Calculated properties

r2SCAN predicts that GeSi5 (space group P-3m1) (+1% uniaxial strain along [0001]) has a CBM effective mass of 0.27 m₀.

mBJ predicts that ordered Si0.5Ge0.5C (space group P3m1, No. 156) (4 GPa) (remark: doubtful: the result may have an error that comes from the set-up or the analysis) has a CBM effective mass of 0.46 m₀.

OFR2 gives NaRbLa2O4 (space group P-6m2, No. 187) a CBM effective mass of 0.51 m₀.

TASK gives PbBiSbB2O7 (space group R3, No. 146) a CBM effective mass of 0.64 m₀.

PBEsol predicts that ordered Ga0.75Al0.25P (space group Cm, No. 8) (remark: doubtful) has a CBM effective mass of 0.35 m₀.

HSE06 predicts that Mg2LaZnAs3 (space group P63/mmc, No. 194) has a CBM effective mass of 0.41 m₀.

HSE06 gives In4Al2PAs5 (space group P3m1, No. 156) a CBM effective mass of 0.08 m₀.

PBEsol gives LaF3 (space group Pmmn) a CBM effective mass of 5.62 m₀.

GFN1-xTB (tight binding) predicts that WMoSSe3 (space group P21/m, No. 11) (1.5 GPa) (remark: doubtful) has a CBM effective mass of 0.73 m₀.

v2-sregTM gives calcium zirconate (CaZrO3) (space group R-3c, No. 167) a CBM effective mass of 0.71 m₀.

LDA predicts that NaSbTe2 (space group Amm2, No. 38) (ordered P1 structure with 50% unlike-atom pairs) has a CBM effective mass of 0.15 m₀.

r2SCAN+D4 predicts that CuAsO4 (space group C2/m, No. 12) (remark: doubtful) has a CBM effective mass of 5.09 m₀.

TASK gives Cs2AuH5 (space group I4mm, No. 107) (biaxial ε_∥ = -1%, (001) plane) a CBM effective mass of 0.93 m₀.

r2SCAN+D3(BJ) gives C24H16S2 (space group P21/c, No. 14) (1 GPa) a CBM effective mass of 1.94 m₀.

PBEsol predicts that CdC2N2S2 (space group C2/c, No. 15) (lattice parameters set to CaC2N2S2 values) has a CBM effective mass of 0.71 m₀.

mTASK predicts that SrTa2V2O11 (space group Cm) has a CBM effective mass of 1.16 m₀.

SCAN+rVV10 predicts that Li2HgGeS2Se2 (space group Fmm2, No. 42) (biaxial ε_∥ = +1%, (001) plane) has a CBM effective mass of 0.18 m₀.

PBEsol predicts that ordered GaP0.875Sb0.125 (space group I-42m, No. 121) has a CBM effective mass of 0.15 m₀.

Experiment gives unstrained BP (zincblende, F-43m) an electron mass of 0.67 m_e (300 K). LDA predicts that boron phosphide (BP) (space group P63/mmc, No. 194) (biaxial ε_∥ = +1.5%, (0001) plane) has a CBM effective mass of 0.46 m₀.

rVV10 predicts that C7H9NO2S (space group P1, No. 1) (remark: doubtful) has a CBM effective mass of 1.88 m₀.

PBEsol predicts that rhombohedral perovskite lanthanum gallate has a CBM effective mass of 0.50 m₀.

mBEEF predicts that Li2SnGeSe4 (space group I-42m, No. 121) (remark: doubtful: it relaxed to a cell whose proportions differ from the given one's by over 8%) has a CBM effective mass of 0.33 m₀.

r2SCAN gives PbCdSe2 (space group P3m1, No. 156) (4 GPa) a CBM effective mass of 0.75 m₀.

MS-PBEl predicts that Nb2Co2SiGe (space group P-4m2, No. 115) (uniaxial strain ε = +2.4% along [001]) (remark: doubtful) has a CBM effective mass of 0.22 m₀.